DFT-LDA predicts that Pt$_5$PdZn$_4$ in P4/mmm has an average DOS within approximately ±0.2 eV of the Fermi level of 0.439 states/eV per atom.